AgIn5S8 (F-43m) | HSE06 hybrid DFT | calculated band gap: 0.9 eV [experiment: AgIn5S8 (cubic spinel, Fd-3m): band gap 1.8 eV (300 K, direct)]
In4SbTe3 (Pm-3m) | r²SCAN+rVV10 | calculated band gap: 0.0 eV
Ba3Te2O9 (P6_3/mmc) | DD-r²SCANH with spin-orbit coupling | calculated band gap: 6.0 eV
ordered Mg0.5Hg0.5SiP2 (I-4) | G0W0 with spin-orbit coupling | calculated band gap: 2.3 eV
InAl3N4 (Cm) | HSE06 hybrid DFT | calculated band gap: 3.6 eV
Zr-Ag compound ZrAg2 (I4/mmm) | r2SCAN meta-GGA | calculated band gap: 0.0 eV
lithium lutetium oxide (Li3LuO3) (R-3) | r2SCAN meta-GGA | calculated band gap: 5.1 eV
CuIn3P2Te2 (P-4m2) | r²SCAN+rVV10 | calculated band gap: 0.3 eV